Simulation summary

| compound | symmetry | functional | result |
|---|---|---|---|
| monoclinic TlH2Br3 | C2/c | r²SCAN+rVV10 | density of states effective mass for electrons 1.0 m_e; effective conduction band density of states (300 K) 2.6e+19 per cm³; E_CB2 − E_CB1 0.52 eV; effective mass of holes 2.5 m_e; effective hole mass for density of states calculations 3.2 m_e; effective DOS Nv (T = 300 K) 1.4e+20 per cm³ |
| orthorhombic Pd6Si (palladium silicide) | Cmcm | r2SCAN | density of states at the Fermi energy 0.45 per eV per atom |
| tetragonal KRh2SbP | I4mm | r2SCAN | mean net atomic charge of K from Bader analysis 0.79 e; mean net atomic charge of Rh from Bader analysis -0.30 e; mean net atomic charge of Sb from Bader analysis 0.06 e; mean net atomic charge of P from Bader analysis -0.25 e |
| triclinic C12H20CuN12Na2O18 | P-1 | HSE06 | calculated direct gap Eg^dir 4.85 eV |
| Sr3FeSbO7 | I4mm | r²SCAN+U | C11 259 GPa; C12 70.2 GPa; C13 74.9 GPa; C33 151 GPa; C44 62.1 GPa; C66 83.3 GPa |
| tetragonal ScCo4Sn2Ge4 (scandium cobalt tin germanide) | I-42m | r2SCAN | ε″ (interband, 0.5 eV) 22; ε″ (interband, 0.75 eV) 16; ε″ (interband, 1 eV) 10; ε″ (interband, 1.25 eV) 12; ε″ (interband, 1.5 eV) 21; ε″ (interband, 2 eV) 24 |
| monoclinic TaOCl2 | C2/m | r²SCAN+rVV10 shifted to the HSE06 gap | long-wavelength refractive index 2.22; ε∞ 4.95; optical constant n at 589 nm 2.38; long-wavelength refractive-index anisotropy 0.420; optical birefringence at 589 nm 0.573; direct-transition absorption onset at α = 1 × 10⁴ cm⁻¹ 2.12 eV |
| rhombohedral Y8Ge3BiTe4 | R-3m | r²SCAN+rVV10 | formation energy per atom -1.43 eV atom⁻¹ |